1. low-density a-InGaZnO4 (ρ = 5.24 g/cm³), In atom (with a share of the trapped electrons; neighbours O at 2.16, 2.18, 2.20 and 2.29 Å; nearest metal Ga at 2.64 Å; 2.96 Å from the defect) at interstitial H (charge -1; as a hydroxyl; nearest metals Zn at 2.7 Å, In at 2.8 Å, Ga at 2.8 Å, In at 3.0 Å and Zn at 3.1 Å): r2SCAN ΔSCF (remark: not checked against measurements; a learned potential made the glass; metals trap two of the electrons, and in HSE06 such forms are almost never as stable as charge +1; includes a lasting rearrangement of the glass; without the cell's charged background, about 0.2 eV higher per unit of positive charge) core-level In 3d binding-energy shift (relative to its element's mean in the defect-free film) -0.62 eV